Calculated properties

clean (-111) face of HfO2 in the monoclinic phase, surface Hf atom (bonded to 6 O, and to N of the adsorbate; 0.8 Å below the adsorbate-free surface's top heavy atom) beside intact adsorbed SiMe3(NMe2), at a coverage of 0.76/nm² by PBEsol ΔSCF on r2SCAN+rVV10 geometries (remark: its lab check passed, but had no case like this; less sure for a transition metal in a compound) → core-level Hf 4f7/2 binding-energy shift (relative to the substrate's own line) -0.11 eV